low-cristobalite SiO2(101) (single-silanol coverage: 4.9 nm⁻²), gain peak (mostly the antisymmetric deformation of CH3 bonded to N) in the infrared difference spectrum (after less before, reacting groups only, field normal to the surface, 20 cm-1 line width) of the step Zn-O-H* + Hf(NMe2)4 → Zn-O-Hf(NMe2)3* + HNMe2 (earlier: ZnMe2 binds at O-H and loses Me as CH4, then H2O replaces the grafted group's Me with OH, releasing CH4), A_cell = 1.6 nm² | r2SCAN+rVV10 (remark: such values missed their lab check in r2SCAN+rVV10; the product may have lower forms) | harmonic wavenumber: 1486 cm-1